r2SCAN+rVV10 run on SiOCH, modeled as methylated amorphous SiO₂ with 2.8 Si-CH₃ and 1.4 OH per nm², reaction O-H* + Ru(PhEt)(Et-chd) → O-Ru(PhEt)(Et-chd·H)* (Ru(PhEt)(Et-chd) = (1-ethyl-1,4-cyclohexadiene)(ethylbenzene)ruthenium) at a full inhibitor layer of acetic acid (bound by AcOH + OH* → C2H3O2* + H2O; 0.7 per nm²), 1.45 nm² cell (remark: not checked against measurements; crowded by its periodic images; one patch of a glass that a learned potential made; the slab may have a lower form) finished: ETS − EIS, with the adsorbed state as initial state (IS) = 1.89 eV
HSE06-D3(BJ)//r2SCAN+rVV10 run on Si(001) surface with a 2×1 surface unit cell and H termination, reaction H* + H* → H2(g) (recombinative desorption; both atoms leave one Si atom) with both atoms from the first of two neighbouring top atoms that aren't dimerised (SiH-H and GeH-H), 2.36 nm² cell (remark: r2SCAN+rVV10 missed its lab check on barriers) finished: activation barrier = 1.98 eV, Eb,rev referenced to the adsorbed products = 0.21 eV
r2SCAN+rVV10 run on a-HfO₂ slab with 6.7 surface OH per nm², reaction O-H* + TiCl4 → O-TiCl3* + HCl, 1.19 nm² cell (remark: this method missed its lab check on barriers; includes a surface proton's move; one patch of a glass that a learned potential made; the adsorbed molecule has a nearly broken bond) finished: ETS − EIS, with the adsorbed state as initial state (IS) = 0.89 eV
rev-vdW-DF2//r2SCAN+rVV10 run on otherwise H-passivated 4H-SiC(000-1), reaction BH2* → BH* + H* (decomposition of an adsorbed fragment; the group's H moves to a surface C atom that is two bonds from its site) at two neighbouring top atoms (C-BH2 and bare C), 0.98 nm² cell (remark: r2SCAN+rVV10 missed its lab check on barriers) finished: activation barrier = 1.01 eV, reverse reaction barrier = 1.02 eV
HSE06-D3(BJ)//r2SCAN+rVV10 run on rebonded SB step model of otherwise clean Si(001)-(2 × 1), reaction H* + H* → H2(g) (recombinative desorption) at the two atoms of the upper terrace's last dimer (Si-H and Ge-H), 4.73 nm² cell (remark: r2SCAN+rVV10 missed its lab check on barriers; its electronic state is in doubt; the steps were kept buckled, though a level form with spins is lower in some methods) finished: activation barrier = 2.20 eV
rev-vdW-DF2//r2SCAN+rVV10 run on NH₂/NH-terminated amorphous Si₃N₄ (4.3 NH₂/nm², 4.3 NH/nm²), reaction Si(nBu)(OH)3 → C4H11O3Si* + H* (by O-H scission, opening one of the surface's Si-N bonds; Si(nBu)(OH)3 = butyltrihydroxysilane), 1.16 nm² cell (remark: r2SCAN+rVV10 missed its lab check on barriers; crowded by its periodic images; its edge-sharing tetrahedra may be unusually reactive; one patch of a glass that a learned potential made; the slab has a lower form) finished: ETS − EIS, with the adsorbed state as initial state (IS) = 0.94 eV, apparent barrier (transition state vs. separated reactants) = -0.37 eV
ωB97M-V//r2SCAN+rVV10 run on hydroxyl-terminated α-Al₂O₃(0001), 15.3 bridging OH per nm², reaction O-H* + AlEt3 → O-AlEt2* + C2H6 (first ligand exchange), 1.37 nm² cell (remark: r2SCAN+rVV10 missed its lab check on barriers; a higher saddle may lie on the way) finished: surface reaction barrier from the adsorbed reactant, E_act = 0.79 eV, apparent activation energy (TS relative to the separated reactants) = -1.06 eV, Eb,rev referenced to the adsorbed products = 1.63 eV
r2SCAN+rVV10 run on AlN(10-10) with all outermost Al and N atoms singly capped by F and H respectively, etch step *Al + *NH + HCl(g) + H2O(g) → *Al-Cl + *NH-H + H2O(g) (HCl splitting its H-Cl bond over Al and NH, with H2O as the proton's relay), 0.93 nm² cell (remark: not checked against measurements) finished: E(TS) − E(adsorbed reactants) = 2.18 eV, E(TS) − E(separated reactants) = 1.04 eV, reverse activation barrier with respect to the adsorbed final state = 0.14 eV
RPBE//r2SCAN+rVV10 run on Ge(110) surface with all other surface sites capped by H, reaction PH2C(CH3)3(g) → PHC(CH3)3* + H* (dissociative adsorption) at two bonded surface atoms (bare Ge and bare Ge), 1.36 nm² cell (remark: r2SCAN+rVV10 missed its lab check on barriers) finished: surface reaction barrier from the adsorbed reactant, E_act = 0.94 eV, apparent activation energy (TS relative to the separated reactants) = 0.69 eV, reverse reaction barrier = 0.93 eV
RPBE//r2SCAN+rVV10 run on clean TiN(100), reaction Si2Cl6 → SiCl3* + SiCl3* (dissociative adsorption; SiCl3 = trichlorosilyl), 1.16 nm² cell (remark: r2SCAN+rVV10 missed its lab check on barriers) finished: surface reaction barrier from the adsorbed reactant, E_act = 0.43 eV, apparent activation energy (TS relative to the separated reactants) = -0.02 eV, reverse reaction barrier = 0.42 eV
HSE06-D3(BJ)//r2SCAN+rVV10 run on GaN (000-1) face covered with adsorbed hydrogen, reaction H* + H* → H2(g) (recombinative desorption) at two neighbouring top atoms (N-H and N-H), H on three top atoms in four, 1.05 nm² cell (remark: r2SCAN+rVV10 missed its lab check on barriers; a lower path may exist; a spin crossing wasn't calculated; an unconfirmed saddle) finished: activation barrier = 5.81 eV
rev-vdW-DF2//r2SCAN+rVV10 run on clean 2×1 Si(001) with all top-layer sites occupied by germanium, reaction Ga (second layer) + Ge (top layer) → Ga (top layer) + Ge (second layer) (direct exchange between the top two layers; the two bonded atoms swap places directly, with no adatom or vacancy to help), 2.36 nm² cell (remark: not checked against measurements) finished: activation barrier from an intermediate = 0.71 eV, reverse reaction barrier = 1.30 eV
HSE06-D3(BJ)//r2SCAN+rVV10 run on amorphous WO3 with 4.1 OH per nm² (a model of tungsten's native oxide), reaction OH* + Hacac → acac* + H2O (Hacac = acetylacetone (enol)), 1.46 nm² cell (remark: r2SCAN+rVV10 missed its lab check on barriers; one patch of a glass that a learned potential made) finished: ETS − EIS, with the adsorbed state as initial state (IS) = 1.30 eV, apparent barrier (transition state vs. separated reactants) = 0.23 eV
optB88-vdW//r2SCAN+rVV10 run on amorphous Ta2O5 with 4.7 OH per nm², reaction C6H6N* + H2 → aniline + H* at a full inhibitor layer of aniline (bound by aniline + OH* → C6H6N* + H2O; 3.9 per nm²), 1.27 nm² cell (remark: r2SCAN+rVV10 missed its lab check on layers' densities and losses; one patch of a glass that a learned potential made; the slab has a lower form) finished: ETS − EIS, with the adsorbed state as initial state (IS) = 1.33 eV, apparent barrier (transition state vs. separated reactants) = 1.25 eV, adsorbed-product state energy with respect to the isolated reactants = 0.87 eV, reaction energy from the separated reactants to the separated products = 1.71 eV, by-product desorption energy = 0.85 eV
HSE06-D3(BJ)//r2SCAN+rVV10 run on hydroxylated (0001) slab of hexagonal La₂O₃ bearing 10.0 OH per square nanometer of surface, reaction O-H* + O-Hf(NMe2)3* → (O)2Hf(NMe2)2* + HNMe2 (later ligand exchange; following O-H* + Hf(NMe2)4 → O-Hf(NMe2)3* + HNMe2; the grafted Hf is bonded to one O and two OH of the surface), 1.20 nm² cell (remark: r2SCAN+rVV10 missed its lab check on barriers) finished: activation barrier = 0.24 eV, Eb,rev referenced to the adsorbed products = 0.67 eV, overall activation energy, largest rise from any state to a later one, with desorption included = 0.68 eV
optB88-vdW//r2SCAN+rVV10 run on clean Ru(0001), reaction MoO2Cl2 → MoOCl2* + O* at a full inhibitor layer of acetic acid (bound by AcOH → C2H3O2* + ½ H2; 7.6 per nm²), 1.57 nm² cell (remark: not checked against measurements; the adsorbed precursor is ionized, so this holds only at about one per cell; the inhibitors move aside, over an unknown barrier) finished: ETS − EIS, with the adsorbed state as initial state (IS) = 2.68 eV
RPBE//r2SCAN+rVV10 run on clean Cu(111), reaction AlHMe2 → AlHMe* + Me* (AlHMe2 = hydridodimethylaluminium), 0.88 nm² cell (remark: r2SCAN+rVV10 missed its lab check on barriers) finished: ETS − EIS, with the adsorbed state as initial state (IS) = 0.70 eV, apparent barrier (transition state vs. separated reactants) = 0.13 eV